[BEEF-vdW (Quantum ESPRESSO)] O on 2 ML Os/Ti(0001): O adsorption energy at 1/4 ML = -3.11 eV, O adsorption energy from 1/4 to 1/2 ML = -2.27 eV, O adsorption energy from 1/2 to 1 ML = -1.77 eV, change in work function at 1/4 ML = 0.15 eV
[r2SCAN (our DFT code, relaxing)] Mo Σ3(111) GB with interstitial S at site 1 and S substituting for Mo at the tight site: segregation energy per defect = -1.56 eV, excess volume = 1.49 Å, specific resistance = 2.303 fΩ m²
[a tunnelling model on r2SCAN (VASP, relaxed, force limit: 0.01)] a-Y₀.₃₃Si₀.₆₇/Si interface model 4 with As_Si in plane 1 (site 1, 4 Si in the first shell): log10 of the contact resistivity in Ω cm² = -9.19
[r2SCAN (VASP)] O/V/Zn/V(110) at -4.95% strain: O adsorption energy at 1/4 ML = -5.12 eV, O adsorption energy from 1/4 to 1/2 ML = -4.52 eV, O adsorption energy from 1/2 to 1 ML = -3.23 eV
[r2SCAN (our DFT code, on a learned potential's structure)] (101̄5) GB in Ru: specific resistance = 0.6924 fΩ m²
[PET-MAD (a learned potential)] (101̄1) grain boundary in Ru with O at interstitial site 1, in a 4-fold supercell: segregation energy per defect = -0.699 eV, excess volume = 0.186 Å
[a tunnelling model on r2SCAN (VASP, relaxed, spin orbit: False)] In for Si in plane 2 (site 3, with 1 Hf and 4 Si as neighbours) at a contact of amorphous Hf0.50Si0.50 on Si, sample 4: log10 of the contact resistivity in Ω cm² = -8.78
[r2SCAN (VASP, relaxed)] Si₀.₅Ge₀.₅/amorphous Ti₀.₅₀(Si,Ge)0.50 interface (sample 4) with P in place of Si at site 2 of layer 3 (neighboring atoms: 1 Ge and 3 Si): segregation energy from the bulk = -0.262 eV, shift of the electron barrier = -0.137 eV, volume added by the dopant = 8.33 Å³
[LDA (SIESTA, unrelaxed, basis: double-ζ polarised, transmission mesh ang: 130)] a Σ5(310) grain boundary in Mo with C in hole 1: specific resistance = 1.171 fΩ m²
[r2SCAN (VASP, relaxed)] sulfur atom replacing silicon at film site 5, with 6 titanium and 2 silicon neighbours, in wide sample 4 of an amorphous Ti₀.₅₀Si₀.₅₀ contact to silicon: segregation energy from the bulk = -2.47 eV, shift of the electron barrier = 0.0199 eV, volume added by the dopant = 1.59 Å³
[r2SCAN (VASP, relaxed)] substitutional Se on Si site 3 (4 Ti, 1 Ge and 1 Si neighbors) in plane 1 of the amorphous Ti₀.₅₀(Si,Ge)0.50/Si₀.₅Ge₀.₅ interface (sample 10): segregation energy from the bulk = -2.13 eV, shift of the electron barrier = -0.121 eV, volume added by the dopant = 8.23 Å³
[PET-MAD (a learned potential)] S-doped Ir Σ9(221) grain boundary (interstitial site 2): segregation energy per defect = -2.03 eV, boundary energy = -0.299 J/m², excess volume = 0.891 Å